Mg3CuO4 (space group Pm-3m) by r2SCAN+rVV10 => cell volume per atom 9.2 Å3/atom